Calculations on Ca4PuTe5 (I4/mmm) with HSE yield a computed band gap in one spin channel of 2.23 eV. Calculations on C25H30Cl2FeN6O8 (P1) with r2SCAN+rVV10 yield a m*_DOS (electrons) of 6.5 m_e, an effective DOS Nc (T = 300 K) of 4.2e+20 cm⁻³, a CB1–CB2 separation of 0.20 eV, a hole effective mass mp* of 20 m_e, a hole density-of-states effective mass of 14 m_e and an effective valence band density of states (300 K) of 1.3e+21 cm⁻³. Calculations on YRu4As12 (Im-3) with r²SCAN yield a per-atom electron population of the occupied Y(4d) states of 1.9, a mean energy of the filled yttrium 4d states measured from the Fermi level of -3.21 eV, a per-atom electron population of the occupied Ru(4d) states of 7.4, a mean energy of the filled ruthenium 4d states measured from the Fermi level of -2.11 eV, a per-atom electron population of the occupied As(4s) states of 1.6 and a mean energy of the filled arsenic 4s states measured from the Fermi level of -10.78 eV. Calculations on La2YP2 (P4/mbm) with r2SCAN+rVV10 yield a reflectivity for light of wavelength 450 nm of 40 %, a reflectivity for light of wavelength 550 nm of 35 %, a reflectivity for light of wavelength 633 nm of 30 % and a reflectivity for light of wavelength 650 nm of 28 %. With r²SCAN, we obtain for YCo2Si4 (Pnma) a reflectivity for light of wavelength 450 nm of 50 %, a reflectivity for light of wavelength 550 nm of 51 %, a reflectivity for light of wavelength 633 nm of 48 % and a reflectivity for light of wavelength 650 nm of 47 %. With r²SCAN, we obtain for ordered Rh2As0.5P0.5 (R-3m) a maximum ρλ over the transport axes of 11.7 ×10⁻¹⁶ Ω m². Calculations on C8H7N5O2 (P-1) with r2SCAN+rVV10 yield a ΔEf of 0.0 eV atom⁻¹. Calculations on Sr3CeTi4O12 (Pm) with r2SCAN+U yield a ⟨q_Bader⟩(Sr) of 1.62 e, a ⟨q_Bader⟩(Ce) of 2.16 e, a ⟨q_Bader⟩(Ti) of 2.30 e and a ⟨q_Bader⟩(O) of -1.35 e. Calculations on ZrFe4Sn (F-43m) with r²SCAN yield a bulk elastic modulus of 120 GPa. Calculations on LiHoW2O8 (P2/c) with r²SCAN yield a Vzz(Li) of 0.106 ×10²¹ V/m², a Li-site field-gradient asymmetry parameter of 0.72, a Li quadrupolar coupling constant CQ (absolute value) of 0.103 MHz, a highest pure quadrupole resonance frequency of lithium of 0.056 MHz, a Vzz(W) of -24.0 ×10²¹ V/m² and a W-site field-gradient asymmetry parameter of 0.98. Calculations on Mg4Ag2ZnGa2 (P-1) with r²SCAN yield a ⟨q_Bader⟩(Mg) of 1.51 e, a ⟨q_Bader⟩(Ag) of -1.24 e, a ⟨q_Bader⟩(Zn) of -0.62 e and a ⟨q_Bader⟩(Ga) of -1.48 e. Calculations on TiV2C (Cmcm) with r²SCAN yield a single-crystal elastic constant C44 of 115 GPa, a single-crystal elastic constant C55 of 160 GPa and a single-crystal elastic constant C66 of 83.0 GPa.